Calculated properties

β-AlGaO3/β-(Al0.375Ga0.625)2O3 heterojunction, coherently strained to (−201)-oriented β-AlGaO3; a dielectric-dependent hybrid + SOC; electron barrier from the first layer into the second: -0.267 eV; calculated first layer's gap: 6.335 eV; calculated second layer's gap: 5.993 eV
crystalline W3MoN4 deposited on amorphous HfSiO4, interfacial oxygen 4.5 nm⁻²; r²SCAN with HSE06 band edges (remark: a learned potential made the glass; doubtful); hole barrier: 3.66 eV
Ga in place of Ge or Si at the interface of CoSi2(001) on Si0.5Ge0.5(001), 1.62×10¹⁴ per cm²; r2SCAN meta-GGA (remark: another sort of site lies lower; an idealized interface; this method failed its lab check); shift of the electron barrier (doped less clean): 0.11 eV
R3m BaTiO3(11-20) on Cc BiScO3(010); r²SCAN+rVV10; work of separation: 1.96 J/m²; shortest distance across: 1.94 Å